Calculations on orthorhombic B3InN2P2 in No. 25 with rev-vdW-DF2 yield a calculated band gap of 0.00 eV.

Calculations on rhombohedral ordered PbHgS1.5Te0.5 in No. 160 with DFT (PBEsol) yield a calculated band gap of 0.22 eV.

With MACE-MPA-0 (machine-learned potential), we obtain for orthorhombic AsCoSc2 in No. 38 (+2.4% biaxial strain parallel to (010), zero out-of-plane strain) an energy relative to the unstrained cell of 13.90 meV/atom and a mean in-plane stress, positive in tension of 5.038 GPa.

With hybrid DFT (HSE06), we obtain for 87R-carborundum (biaxially strained by +1.6% in the (0001) plane) a lattice constant a of 3.123 Å, a lattice constant c of 218.0 Å, a density of 3.147 g/cm³, a mean distance to the nearest neighbour of 1.890 Å, a shortest distance from Si to its first shell of neighbours of 1.887 Å and a longest distance from Si to its first shell of neighbours of 1.907 Å. Experimentally, unstrained SiC (84R, R3m) has a = 3.073, c = 211.12 Å. Experimentally, unstrained SiC (mixed 4H and 6H, P63mc) has a density of 3.21 g/cm³ (ceramic, sintered with 1.5 wt% C added, about 0.6 wt% O in powder).

With hybrid DFT (HSE06), we obtain for tetragonal Ta4VW in No. 99 a density of states within about 0.4 eV of the Fermi level of 0.976 states/eV per atom.

Calculations on Sc4CuAuAg6 in I4mm with PET-OMat-S (machine-learned potential) yield an elastic constant C44 of 47.46 GPa, a Poisson's ratio (Hill average) of 0.321, a longitudinal speed of sound in a polycrystal of 4.170 km/s, a transverse speed of sound in a polycrystal of 2.141 km/s and an elastic Debye temperature of 269.9 K.

Calculations on Y6FeSb2 in P-62m with HSE12 yield a calculated band gap of 0.00 eV.

Calculations on FeCo4Pd in P6/mmm with rVV10 yield an elastic constant C13 of 110.8 GPa, an elastic constant C33 of 313.3 GPa, an elastic constant C44 of 38.40 GPa, a largest spin moment on one atom of 2.750 μB, a magnetocrystalline anisotropy (positive for an easy axis) of -0.091 meV/atom and a magnetocrystalline anisotropy per volume (positive for an easy axis) of -1.196 MJ/m³.